Relaxed structures from a DFT study of SiH3SiHSiH3 adsorbed on Si-terminated CoSi2(111) precovered with 3.4 (EtCp) per nm²

They can include metastable forms and reference structures, such as a clean host or a free molecule. Learned potentials proposed many of the starting structures, and made any amorphous part.

A slab (C35Co48H52Si99), relaxed in rev-vdW-DF2 with the first 72 atoms held:
234
Lattice="13.1029 0 0 -6.5515 11.3475 0 0 0 32.5" pbc="T T F"
Si 4.368 0 6
Si 10.919 0 6
Si 1.092 1.891 6
Si 7.643 1.891 6
Si -2.184 3.783 6
Si 4.368 3.783 6
Si 1.092 5.674 6
Si 7.643 5.674 6
Si -2.184 7.565 6
Si 4.368 7.565 6
Si -5.46 9.456 6
Si 1.092 9.456 6
Co 2.184 0 6.772
Co 8.735 0 6.772
Co -1.092 1.891 6.772
Co 5.46 1.891 6.772
Co 2.184 3.783 6.772
Co 8.735 3.783 6.772
Co -1.092 5.674 6.772
Co 5.459 5.674 6.772
Co -4.368 7.565 6.772
Co 2.184 7.565 6.772
Co -1.092 9.456 6.772
Co 5.459 9.456 6.772
Si 0 0 7.544
Si 6.551 0 7.544
Si 3.276 1.891 7.544
Si 9.827 1.891 7.544
Si 0 3.783 7.544
Si 6.551 3.783 7.544
Si -3.276 5.674 7.544
Si 3.276 5.674 7.544
Si 0 7.565 7.544
Si 6.551 7.565 7.544
Si -3.276 9.456 7.544
Si 3.276 9.456 7.544
Si 2.184 0 9.088
Si 8.735 0 9.088
Si -1.092 1.891 9.088
Si 5.46 1.891 9.088
Si 2.184 3.783 9.088
Si 8.735 3.783 9.088
Si -1.092 5.674 9.088
Si 5.459 5.674 9.088
Si -4.368 7.565 9.088
Si 2.184 7.565 9.088
Si -1.092 9.456 9.088
Si 5.459 9.456 9.088
Co 0 0 9.861
Co 6.551 0 9.861
Co 3.276 1.891 9.861
Co 9.827 1.891 9.861
Co 0 3.783 9.861
Co 6.551 3.783 9.861
Co -3.276 5.674 9.861
Co 3.276 5.674 9.861
Co 0 7.565 9.861
Co 6.551 7.565 9.861
Co -3.276 9.456 9.861
Co 3.276 9.456 9.861
Si 4.368 0 10.633
Si 10.919 0 10.633
Si 1.092 1.891 10.633
Si 7.643 1.891 10.633
Si -2.184 3.783 10.633
Si 4.368 3.783 10.633
Si 1.092 5.674 10.633
Si 7.643 5.674 10.633
Si -2.184 7.565 10.633
Si 4.368 7.565 10.633
Si -5.46 9.456 10.633
Si 1.092 9.456 10.633
Si 3.187 9.437 12.142
Si 0.036 0.027 12.158
Si 6.577 0.012 12.179
Si 3.206 1.9 12.182
Si 9.78 1.918 12.162
Si 0.03 3.781 12.176
Si 6.571 3.766 12.181
Si 3.22 5.589 12.169
Si 9.778 5.699 12.167
Si 6.597 7.536 12.156
Si 0.033 7.554 12.181
Si -3.318 9.507 12.188
Co 10.872 0.005 12.842
Co 4.315 7.508 12.834
Co 4.374 0.069 12.942
Co 10.895 3.811 12.882
Co -2.205 7.601 12.895
Co 7.645 1.89 13.027
Co 4.36 3.711 12.991
Co 1.063 1.885 13.137
Co 1.078 5.645 13.1
Co 7.633 5.682 13.101
Co 1.082 9.454 13.076
Co 7.619 9.467 13.069
Si 5.37 9.428 13.3
Si 11.931 1.903 13.514
Si 5.401 5.645 13.523
Si -1.152 5.697 13.573
Si -1.138 9.484 13.56
Si 2.23 7.533 13.724
Si 2.242 0.02 13.784
Si 8.779 0.006 13.76
Si 5.508 1.902 13.818
Si 2.223 3.776 13.841
Si 8.781 3.78 13.754
Si -4.308 7.57 13.761
Si 4.632 7.575 15.125
Si 4.574 11.297 15.123
Si -2.012 3.817 15.205
Si -1.945 7.589 15.239
Si 4.548 0.023 15.25
Si 7.806 1.888 15.325
Si 4.499 3.753 15.335
Si 1.365 5.73 15.437
Si 8.001 5.667 15.423
Si 1.48 9.371 15.361
Si -5.062 9.455 15.393
Co 5.854 9.468 15.372
Si 1.393 1.951 15.478
Co -0.834 1.854 15.712
Co 5.743 5.674 15.708
Co -0.861 5.686 15.803
Co -0.775 9.484 15.771
Co 2.585 7.535 16.015
Co 2.448 0.028 16.11
Co 8.977 3.686 16.122
Co -4.053 7.561 16.078
Co 2.521 11.304 16.138
Co 2.372 3.895 16.245
Co 5.655 1.891 16.361
Si 10.182 1.845 16.453
Si 0.287 11.277 16.502
Si 6.702 7.627 16.579
Si -6.431 11.256 16.647
Si 6.725 3.927 16.73
Si 0.288 7.61 16.701
Si 3.841 9.417 16.669
Si -2.919 9.477 16.685
Si 0.064 3.772 16.76
Si 3.453 1.894 16.922
Si -2.952 5.661 16.855
Si 3.757 5.696 16.91
H 5.478 2.5 17.736
C 8.671 3.77 18.168
C 2.475 4.183 18.243
C 4.955 9.37 18.25
H -1.568 3.225 18.319
C 5.924 8.159 18.316
Si 1.988 11.206 18.323
C 5.905 10.59 18.401
Si 6.052 0.875 18.476
C 7.247 4.204 18.548
C 2.976 2.801 18.639
H 8.917 2.795 18.608
C -0.544 3.498 18.647
C 9.586 4.888 18.637
H 0.412 6.294 18.604
C 0.313 7.396 18.636
H 1.49 4.41 18.67
H 5.439 7.255 18.708
C 3.469 5.186 18.84
H -1.944 7.608 18.801
H 1.712 9.834 18.846
H 11.941 0.099 18.858
H 0.204 1.391 18.872
H 4.938 0.045 19.03
H 2.154 2.158 18.972
H 1.955 0.212 19.091
H 10.482 4.533 19.145
C 7.05 8.688 19.124
H 6.706 3.484 19.181
H 4.331 9.332 19.169
C 7.048 10.039 19.196
C 7.436 5.459 19.303
H 2.99 6.076 19.263
C -0.973 7.8 19.257
C 0.014 2.331 19.367
C 8.744 5.743 19.505
H 2.407 7.818 19.458
H 7.838 8.057 19.516
H 6.561 1.735 19.586
H -1.004 5.535 19.605
C 1.331 7.904 19.596
C 3.953 3.064 19.704
C -0.59 4.54 19.714
H 6.621 5.968 19.804
H -3.287 9.611 19.828
C 4.2 4.396 19.868
C -5.031 10.896 19.863
H 10.361 2.056 20.007
H -3.48 7.584 20.227
Si 9.49 0.869 20.257
H 4.314 2.294 20.392
C -0.725 8.431 20.438
H 1.009 0.205 20.583
C -3.775 6.591 20.598
C -3.889 10.173 20.558
C 0.24 2.645 20.67
H 4.98 7.087 20.689
C 0.711 8.472 20.672
C -0.146 4.025 20.897
H -2.826 6.119 20.904
H 3.789 11.169 20.914
H -3.22 10.899 21.045
H 5.912 4.75 21.149
C 4.826 4.936 21.136
H -1.471 8.848 21.115
H 8.421 1.273 21.226
H -4.255 9.479 21.329
H 0.649 1.986 21.436
C 4.548 6.41 21.442
H 3.468 6.615 21.482
H 7.501 7.285 21.6
H 2.455 9.075 21.742
C 8.43 6.742 21.827
C 1.359 9.13 21.849
H 1.101 10.207 21.839
H 4.428 4.328 21.967
H -0.389 5.772 22.095
C -0.088 4.719 22.223
H 2.048 5.127 22.217
H 8.153 5.754 22.227
H 4.977 6.685 22.416
H -4.149 7.296 22.621
H -0.825 4.256 22.906
C 1.302 4.645 22.865
H 1.618 3.602 23.017
C 0.936 8.54 23.2
H 1.242 7.487 23.278
H -0.156 8.582 23.329
H 1.318 5.147 23.844
H 1.395 9.094 24.032

A slab (C35Co48H52Si99), relaxed in rev-vdW-DF2 with the first 72 atoms held:
234
Lattice="13.1029 0 0 -6.5515 11.3475 0 0 0 32.5" pbc="T T F"
Si 4.368 0 6
Si 10.919 0 6
Si 1.092 1.891 6
Si 7.643 1.891 6
Si -2.184 3.783 6
Si 4.368 3.783 6
Si 1.092 5.674 6
Si 7.643 5.674 6
Si -2.184 7.565 6
Si 4.368 7.565 6
Si -5.46 9.456 6
Si 1.092 9.456 6
Co 2.184 0 6.772
Co 8.735 0 6.772
Co -1.092 1.891 6.772
Co 5.46 1.891 6.772
Co 2.184 3.783 6.772
Co 8.735 3.783 6.772
Co -1.092 5.674 6.772
Co 5.459 5.674 6.772
Co -4.368 7.565 6.772
Co 2.184 7.565 6.772
Co -1.092 9.456 6.772
Co 5.459 9.456 6.772
Si 0 0 7.544
Si 6.551 0 7.544
Si 3.276 1.891 7.544
Si 9.827 1.891 7.544
Si 0 3.783 7.544
Si 6.551 3.783 7.544
Si -3.276 5.674 7.544
Si 3.276 5.674 7.544
Si 0 7.565 7.544
Si 6.551 7.565 7.544
Si -3.276 9.456 7.544
Si 3.276 9.456 7.544
Si 2.184 0 9.088
Si 8.735 0 9.088
Si -1.092 1.891 9.088
Si 5.46 1.891 9.088
Si 2.184 3.783 9.088
Si 8.735 3.783 9.088
Si -1.092 5.674 9.088
Si 5.459 5.674 9.088
Si -4.368 7.565 9.088
Si 2.184 7.565 9.088
Si -1.092 9.456 9.088
Si 5.459 9.456 9.088
Co 0 0 9.861
Co 6.551 0 9.861
Co 3.276 1.891 9.861
Co 9.827 1.891 9.861
Co 0 3.783 9.861
Co 6.551 3.783 9.861
Co -3.276 5.674 9.861
Co 3.276 5.674 9.861
Co 0 7.565 9.861
Co 6.551 7.565 9.861
Co -3.276 9.456 9.861
Co 3.276 9.456 9.861
Si 4.368 0 10.633
Si 10.919 0 10.633
Si 1.092 1.891 10.633
Si 7.643 1.891 10.633
Si -2.184 3.783 10.633
Si 4.368 3.783 10.633
Si 1.092 5.674 10.633
Si 7.643 5.674 10.633
Si -2.184 7.565 10.633
Si 4.368 7.565 10.633
Si -5.46 9.456 10.633
Si 1.092 9.456 10.633
Si 6.491 3.761 12.139
Si -3.24 5.709 12.143
Si 6.549 0.015 12.177
Si 13.089 0.004 12.167
Si 9.825 1.827 12.157
Si 3.249 1.894 12.176
Si -0.019 3.78 12.168
Si 3.304 5.664 12.193
Si 0.004 7.564 12.173
Si 6.541 7.631 12.153
Si -3.278 9.485 12.184
Si 3.303 9.47 12.181
Co 7.596 5.734 12.85
Co 1.103 5.662 12.939
Co 1.111 9.47 12.925
Co 4.374 0.048 12.995
Co 10.93 0.002 13.025
Co 1.064 1.898 12.951
Co 7.633 1.886 13.044
Co 4.374 3.741 12.999
Co 10.898 3.731 13.004
Co -2.188 7.572 12.981
Co 4.398 7.587 12.973
Co -5.479 9.49 12.982
Si 8.678 3.858 13.278
Si 2.203 7.566 13.641
Si 8.718 7.574 13.63
Si -1.081 9.464 13.629
Si 2.186 0.005 13.717
Si 2.195 3.785 13.715
Si -1.079 5.67 13.66
Si 5.463 5.665 13.668
Si 5.455 1.883 13.826
Si 12.01 1.866 13.772
Si 5.466 9.464 13.802
Si 2.189 11.321 13.765
Si 7.68 5.597 15.135
Si 1.105 1.89 15.186
Si 1.098 9.343 15.22
Si 10.879 0.008 15.323
Si 7.595 1.763 15.344
Si -2.089 3.699 15.31
Si 4.377 3.698 15.315
Si 1.122 5.715 15.251
Si 4.483 7.511 15.283
Si 7.673 9.374 15.284
Si -2.246 11.3 15.314
Co 8.824 3.626 15.383
Si -2.193 7.517 15.381
Co -1.069 5.634 15.93
Co 2.277 7.53 15.921
Co 8.706 7.489 15.889
Co -1.089 9.412 15.882
Co 5.54 5.534 15.954
Co 2.175 3.736 16.055
Co -4.391 11.331 16.062
Co 5.515 9.451 16.242
Co 2.202 11.254 16.163
Co 12.006 1.876 16.347
Co 5.516 1.892 16.449
Si 0.046 0.01 16.453
Si 0.036 3.844 16.535
Si 9.759 5.486 16.513
Si -0.015 11.203 16.51
Si 3.36 5.652 16.576
Si 3.286 9.377 16.623
Si 3.303 1.857 16.736
Si 6.908 3.799 16.71
Si 9.688 1.959 16.822
Si 6.586 7.395 16.767
Si 0.03 7.539 16.806
Si -3.297 9.397 16.793
H 5.005 2.438 17.777
C 1.302 0.621 18.023
C 1.334 3.09 18
C -0.167 1.143 18.131
C -0.142 2.616 18.109
C 6.148 9.169 18.186
C 2.205 1.854 18.294
C 8.015 3.949 18.329
C 9.066 5.089 18.29
C 4.75 9.596 18.324
H 1.486 5.447 18.384
H 6.989 9.81 18.449
Si 1.588 10.943 18.364
C 8.938 2.71 18.539
H -2.448 7.046 18.516
H 4.508 10.646 18.501
Si 5.981 0.948 18.558
H 8.628 6.031 18.632
H 1.484 7.949 18.626
H 1.532 3.857 18.738
C 6.243 7.773 18.724
H -1.953 9.619 18.703
H 0.977 9.628 18.656
H -5.058 11.163 18.735
H -0.772 3.143 18.827
C 0.536 7.404 18.761
C -2.98 9.219 18.771
H 12.304 0.681 18.897
C 0.832 5.996 19.049
H 4.888 0.105 19.11
H 8.408 1.898 19.051
C -2.974 7.784 19.116
C 4.1 8.56 19.13
C 10.17 4.588 19.163
C 10.07 3.257 19.33
H 6.732 5.303 19.316
H 7.155 7.51 19.274
H 4.074 3.532 19.371
H 6.131 3.673 19.393
C 4.949 7.519 19.371
C 7.049 4.267 19.498
H 3.089 8.637 19.523
H -2.137 5.218 19.562
H 6.362 1.825 19.701
H 4.304 5.519 19.656
C 2.683 1.911 19.753
H 3.397 1.098 19.921
H 10.737 2.633 19.928
C -3.715 9.829 19.908
C -0.217 7.856 19.954
H -0.562 8.873 20.134
H -3.808 10.885 20.109
C 3.374 3.21 20.157
C 0.292 5.642 20.248
H 2.673 4.036 20.334
C 4.625 6.375 20.273
C -3.663 7.582 20.275
H 1.814 1.721 20.417
Si 2.497 11.297 20.543
H 10.502 0.324 20.569
H 0.354 4.664 20.732
H 5.545 6.05 20.779
H -3.812 6.627 20.777
C -0.35 6.813 20.831
C -4.097 8.864 20.797
C 7.534 4.128 20.942
H 2.591 6.94 20.882
H 3.956 3.07 21.081
H 7.894 3.111 21.156
H 8.352 4.819 21.182
H 8.306 1.005 21.296
C 3.565 6.697 21.328
H 2.346 10.016 21.302
H 6.256 8.897 21.458
H 6.701 4.331 21.636
H 3.882 7.551 21.948
H 3.411 5.834 21.992
H 6.97 7.376 22.041
C -4.771 9.084 22.117
H -1.777 6.065 22.235
C -0.993 6.845 22.181
C 6.932 8.463 22.21
H -1.505 7.811 22.315
H -4.831 10.167 22.313
H -4.139 8.655 22.917
H 0.528 5.653 23.21
H 6.493 8.632 23.205
C 0.015 6.621 23.318
H 0.784 7.407 23.313
H -0.484 6.631 24.298

A slab (C35Co48H52Si99), relaxed in rev-vdW-DF2 with the first 72 atoms held:
234
Lattice="13.1029 0 0 -6.5515 11.3475 0 0 0 32.5" pbc="T T F"
Si 4.368 0 6
Si 10.919 0 6
Si 1.092 1.891 6
Si 7.643 1.891 6
Si -2.184 3.783 6
Si 4.368 3.783 6
Si 1.092 5.674 6
Si 7.643 5.674 6
Si -2.184 7.565 6
Si 4.368 7.565 6
Si -5.46 9.456 6
Si 1.092 9.456 6
Co 2.184 0 6.772
Co 8.735 0 6.772
Co -1.092 1.891 6.772
Co 5.46 1.891 6.772
Co 2.184 3.783 6.772
Co 8.735 3.783 6.772
Co -1.092 5.674 6.772
Co 5.459 5.674 6.772
Co -4.368 7.565 6.772
Co 2.184 7.565 6.772
Co -1.092 9.456 6.772
Co 5.459 9.456 6.772
Si 0 0 7.544
Si 6.551 0 7.544
Si 3.276 1.891 7.544
Si 9.827 1.891 7.544
Si 0 3.783 7.544
Si 6.551 3.783 7.544
Si -3.276 5.674 7.544
Si 3.276 5.674 7.544
Si 0 7.565 7.544
Si 6.551 7.565 7.544
Si -3.276 9.456 7.544
Si 3.276 9.456 7.544
Si 2.184 0 9.088
Si 8.735 0 9.088
Si -1.092 1.891 9.088
Si 5.46 1.891 9.088
Si 2.184 3.783 9.088
Si 8.735 3.783 9.088
Si -1.092 5.674 9.088
Si 5.459 5.674 9.088
Si -4.368 7.565 9.088
Si 2.184 7.565 9.088
Si -1.092 9.456 9.088
Si 5.459 9.456 9.088
Co 0 0 9.861
Co 6.551 0 9.861
Co 3.276 1.891 9.861
Co 9.827 1.891 9.861
Co 0 3.783 9.861
Co 6.551 3.783 9.861
Co -3.276 5.674 9.861
Co 3.276 5.674 9.861
Co 0 7.565 9.861
Co 6.551 7.565 9.861
Co -3.276 9.456 9.861
Co 3.276 9.456 9.861
Si 4.368 0 10.633
Si 10.919 0 10.633
Si 1.092 1.891 10.633
Si 7.643 1.891 10.633
Si -2.184 3.783 10.633
Si 4.368 3.783 10.633
Si 1.092 5.674 10.633
Si 7.643 5.674 10.633
Si -2.184 7.565 10.633
Si 4.368 7.565 10.633
Si -5.46 9.456 10.633
Si 1.092 9.456 10.633
Si 6.492 3.76 12.139
Si -3.238 5.708 12.143
Si 6.551 0.014 12.177
Si 13.091 0.003 12.167
Si 9.827 1.826 12.157
Si 3.251 1.893 12.176
Si -0.018 3.778 12.168
Si 3.306 5.663 12.193
Si 0.006 7.563 12.173
Si 6.542 7.63 12.153
Si -3.277 9.484 12.184
Si 3.305 9.469 12.181
Co 7.597 5.734 12.849
Co 1.104 5.66 12.94
Co 1.112 9.469 12.925
Co 4.376 0.047 12.995
Co 10.932 0.001 13.025
Co 1.066 1.897 12.951
Co 7.635 1.885 13.043
Co 4.375 3.74 12.999
Co 10.898 3.73 13.006
Co -2.186 7.57 12.982
Co 4.4 7.586 12.973
Co -5.478 9.489 12.982
Si 8.679 3.858 13.277
Si 2.205 7.565 13.64
Si 8.72 7.574 13.63
Si -1.079 9.463 13.628
Si 2.188 0.004 13.717
Si 2.197 3.784 13.715
Si -1.078 5.668 13.66
Si 5.464 5.664 13.668
Si 5.457 1.883 13.825
Si 12.012 1.865 13.772
Si 5.468 9.463 13.802
Si 2.191 11.32 13.764
Si 7.684 5.595 15.135
Si 1.109 1.888 15.186
Si 1.102 9.341 15.22
Si 10.884 0.007 15.323
Si 7.599 1.761 15.343
Si -2.083 3.697 15.312
Si 4.38 3.697 15.314
Si 1.126 5.713 15.252
Si 4.487 7.508 15.283
Si 7.677 9.372 15.283
Si -2.242 11.298 15.314
Co 8.83 3.624 15.381
Si -2.188 7.515 15.381
Co -1.064 5.632 15.93
Co 2.281 7.528 15.921
Co 8.711 7.486 15.888
Co -1.085 9.411 15.881
Co 5.544 5.531 15.954
Co 2.179 3.733 16.056
Co -4.387 11.328 16.062
Co 5.519 9.449 16.242
Co 2.207 11.252 16.162
Co 12.011 1.874 16.348
Co 5.521 1.891 16.449
Si 0.05 0.008 16.453
Si 0.041 3.842 16.535
Si 9.764 5.484 16.513
Si -0.011 11.202 16.509
Si 3.365 5.651 16.577
Si 3.29 9.375 16.623
Si 3.308 1.855 16.737
Si 6.915 3.797 16.709
Si 9.694 1.956 16.821
Si 6.591 7.393 16.765
Si 0.034 7.539 16.804
Si -3.293 9.395 16.793
H 5.013 2.44 17.777
C 1.307 0.617 18.023
C 1.342 3.086 18.001
C -0.161 1.141 18.131
C -0.135 2.614 18.109
C 6.154 9.166 18.186
C 2.211 1.849 18.296
C 8.022 3.946 18.329
C 9.073 5.085 18.29
C 4.756 9.592 18.325
H 1.478 5.439 18.383
H 6.995 9.807 18.449
Si 1.593 10.939 18.362
C 8.944 2.706 18.538
H -2.434 7.044 18.515
H 4.514 10.642 18.503
Si 5.985 0.946 18.556
H 8.635 6.027 18.634
H 1.493 7.941 18.622
H 1.541 3.853 18.738
C 6.25 7.769 18.722
H -1.948 9.618 18.701
H 0.984 9.623 18.651
H -5.054 11.159 18.734
H -0.764 3.14 18.828
C 0.542 7.403 18.758
C -2.973 9.215 18.769
H 12.309 0.678 18.897
C 0.831 5.994 19.048
H 4.891 0.104 19.109
H 8.414 1.894 19.05
C -2.961 7.78 19.115
C 4.106 8.556 19.13
C 10.178 4.583 19.161
C 10.078 3.252 19.328
H 6.739 5.299 19.316
H 7.162 7.506 19.273
H 4.084 3.523 19.38
H 6.139 3.668 19.393
C 4.956 7.514 19.37
C 7.056 4.263 19.498
H 3.095 8.632 19.523
H -2.128 5.212 19.56
H 6.369 1.821 19.7
H 4.313 5.513 19.651
C 2.687 1.905 19.755
H 3.4 1.091 19.924
H 10.744 2.627 19.925
C -3.709 9.822 19.907
C -0.205 7.861 19.953
H -0.546 8.88 20.131
H -3.806 10.878 20.108
C 3.379 3.202 20.162
H 2.678 4.03 20.335
C 0.294 5.646 20.251
C 4.632 6.369 20.27
C -3.648 7.576 20.275
H 1.816 1.716 20.417
Si 2.498 11.292 20.542
H 10.503 0.319 20.571
H 0.353 4.668 20.737
H 5.552 6.044 20.777
H -3.793 6.62 20.777
C -0.34 6.822 20.833
C -4.087 8.857 20.796
C 7.543 4.124 20.941
H 2.596 6.93 20.875
H 3.955 3.062 21.09
H 7.904 3.107 21.155
H 8.361 4.816 21.181
H 8.305 1 21.294
C 3.57 6.689 21.323
H 2.345 10.01 21.3
H 6.266 8.886 21.458
H 6.71 4.327 21.637
H 3.884 7.543 21.943
H 3.417 5.825 21.987
H 6.983 7.365 22.036
C -4.76 9.073 22.117
C -0.975 6.862 22.186
C 6.944 8.451 22.209
H -1.754 6.079 22.253
H -1.492 7.827 22.314
H -4.822 10.156 22.315
H -4.128 8.645 22.916
H 0.562 5.693 23.216
H 6.504 8.616 23.204
C 0.041 6.657 23.319
H 0.805 7.449 23.302
H -0.452 6.672 24.302

A slab (C35Co48H45Si96), relaxed in rev-vdW-DF2 with the first 72 atoms held:
224
Lattice="13.1029 0 0 -6.5515 11.3475 0 0 0 32.5" pbc="T T F"
Si 4.368 0 6
Si 10.919 0 6
Si 1.092 1.891 6
Si 7.643 1.891 6
Si -2.184 3.783 6
Si 4.368 3.783 6
Si 1.092 5.674 6
Si 7.643 5.674 6
Si -2.184 7.565 6
Si 4.368 7.565 6
Si -5.46 9.456 6
Si 1.092 9.456 6
Co 2.184 0 6.772
Co 8.735 0 6.772
Co -1.092 1.891 6.772
Co 5.46 1.891 6.772
Co 2.184 3.783 6.772
Co 8.735 3.783 6.772
Co -1.092 5.674 6.772
Co 5.459 5.674 6.772
Co -4.368 7.565 6.772
Co 2.184 7.565 6.772
Co -1.092 9.456 6.772
Co 5.459 9.456 6.772
Si 0 0 7.544
Si 6.551 0 7.544
Si 3.276 1.891 7.544
Si 9.827 1.891 7.544
Si 0 3.783 7.544
Si 6.551 3.783 7.544
Si -3.276 5.674 7.544
Si 3.276 5.674 7.544
Si 0 7.565 7.544
Si 6.551 7.565 7.544
Si -3.276 9.456 7.544
Si 3.276 9.456 7.544
Si 2.184 0 9.088
Si 8.735 0 9.088
Si -1.092 1.891 9.088
Si 5.46 1.891 9.088
Si 2.184 3.783 9.088
Si 8.735 3.783 9.088
Si -1.092 5.674 9.088
Si 5.459 5.674 9.088
Si -4.368 7.565 9.088
Si 2.184 7.565 9.088
Si -1.092 9.456 9.088
Si 5.459 9.456 9.088
Co 0 0 9.861
Co 6.551 0 9.861
Co 3.276 1.891 9.861
Co 9.827 1.891 9.861
Co 0 3.783 9.861
Co 6.551 3.783 9.861
Co -3.276 5.674 9.861
Co 3.276 5.674 9.861
Co 0 7.565 9.861
Co 6.551 7.565 9.861
Co -3.276 9.456 9.861
Co 3.276 9.456 9.861
Si 4.368 0 10.633
Si 10.919 0 10.633
Si 1.092 1.891 10.633
Si 7.643 1.891 10.633
Si -2.184 3.783 10.633
Si 4.368 3.783 10.633
Si 1.092 5.674 10.633
Si 7.643 5.674 10.633
Si -2.184 7.565 10.633
Si 4.368 7.565 10.633
Si -5.46 9.456 10.633
Si 1.092 9.456 10.633
Si 0.059 0.037 12.169
Si 6.573 0.004 12.186
Si 3.201 1.904 12.192
Si 9.778 1.911 12.156
Si 0.061 3.788 12.179
Si 6.545 3.783 12.177
Si 3.191 5.634 12.178
Si 9.757 5.69 12.175
Si 0.048 7.54 12.191
Si 6.582 7.55 12.153
Si 3.176 9.448 12.152
Si -3.344 9.471 12.172
Co 4.337 0.019 12.881
Co 10.871 0.016 12.853
Co 10.905 3.803 12.861
Co 4.306 7.537 12.859
Co -2.211 7.572 12.881
Co 7.639 1.899 13.02
Co 4.313 3.764 12.956
Co 7.606 5.689 13.107
Co 1.066 9.446 13.124
Co 7.625 9.471 13.096
Co 1.088 1.912 13.215
Co 1.096 5.636 13.241
Si 5.376 9.448 13.313
Si 11.951 1.9 13.49
Si -1.144 5.688 13.532
Si 5.38 5.664 13.537
Si -1.163 9.467 13.519
Si 5.432 1.897 13.618
Si 8.776 0.003 13.734
Si 8.784 3.789 13.689
Si 2.26 0.017 13.814
Si -4.311 7.57 13.763
Si 2.243 7.555 13.775
Si 2.267 3.776 13.948
Si -1.848 3.771 15.145
Si 4.626 0.007 15.177
Si -1.902 7.575 15.199
Si 4.696 7.588 15.155
Si 4.643 11.317 15.152
Si 7.992 1.889 15.33
Si 4.577 3.791 15.314
Si 8.035 5.675 15.412
Si 1.51 9.425 15.432
Si -4.997 9.466 15.413
Co 5.929 9.479 15.375
Si 1.49 1.906 15.547
Si 1.535 5.674 15.564
Co -0.724 1.831 15.671
Co -0.707 5.685 15.727
Co 5.823 5.671 15.723
Co -0.727 9.477 15.711
Co 5.769 1.897 15.876
Co 9.16 3.76 15.942
Co 2.549 11.325 16.048
Co -3.997 7.562 16.098
Co 2.636 7.593 16.056
Co 2.563 0.008 16.162
Si 10.25 1.864 16.548
Co 2.509 3.791 16.456
Si 6.84 0.006 16.57
Si 6.908 3.779 16.628
Si -2.842 5.663 16.587
Si 6.768 7.647 16.618
Si 0.109 3.748 16.74
Si 0.294 7.606 16.66
Si -2.822 9.469 16.685
Si 3.941 9.472 16.66
Si -6.325 11.254 16.684
Si 3.714 1.847 16.79
Si 3.816 5.757 16.853
H -1.718 3.334 18.217
C 5.038 9.423 18.271
C 2.355 4.495 18.36
C 5.991 8.193 18.368
C 6.009 10.631 18.435
C 7.254 3.842 18.515
C -0.711 3.651 18.567
H 1.328 4.762 18.618
C 0.388 7.75 18.628
C 2.873 3.167 18.652
H 2.185 2.346 18.846
H 6.196 3.88 18.844
C 3.404 5.479 18.812
H 7.777 6.049 18.754
H 5.48 7.306 18.769
H 2.565 8.365 18.828
H 12.043 0.15 18.876
H 0.492 6.691 18.919
H 7.63 1.655 19.012
H -1.345 5.767 19.047
C 1.523 8.605 19.031
C 7.976 5.022 19.054
H -1.816 8.064 19.125
H 2.085 0.188 19.248
H 0.124 1.647 19.225
C 7.895 2.692 19.205
H 3.041 6.428 19.224
C -0.793 8.432 19.207
C 7.096 8.709 19.221
H 4.402 9.408 19.179
C 7.114 10.062 19.277
C -0.83 4.874 19.39
C -0.111 2.669 19.499
C 4.045 3.357 19.501
H 2.597 11.197 19.63
C 4.311 4.691 19.67
H 7.838 8.062 19.692
C 1.065 9.699 19.72
C -0.38 9.585 19.816
H 4.603 2.54 19.964
C 8.825 4.626 20.048
C -4.988 10.907 19.999
C 8.792 3.171 20.115
H 6.048 5.87 20.074
H -3.361 9.472 20.148
H -1.022 10.321 20.302
C 1.904 10.76 20.372
H -3.149 6.395 20.498
C -0.335 4.649 20.646
C 5.296 5.286 20.626
H 7.806 0.234 20.714
H 1.028 0.263 20.663
C 0.124 3.269 20.7
H 9.406 2.573 20.792
C -3.955 10.125 20.804
C 9.525 5.523 21.023
H 5.858 4.474 21.117
H 1.658 6.526 21.239
H 4.109 7.029 21.223
H 3.404 9.433 21.254
H -3.264 10.809 21.317
H -2.736 4.982 21.473
H -0.825 6.533 21.527
H 0.591 2.802 21.57
H -4.435 9.494 21.567
C 2.707 10.226 21.568
C 4.669 6.201 21.684
H 7.782 6.642 21.729
C -0.25 5.628 21.777
H 3.298 11.028 22.035
C 1.196 6.016 22.098
C 8.593 6.021 22.138
H 1.8 5.126 22.327
H 3.98 5.649 22.336
H 5.456 6.643 22.312
H 2.04 9.798 22.331
H -0.716 5.191 22.679
H 8.131 5.178 22.674
H 9.149 6.628 22.869
H 1.246 6.697 22.961
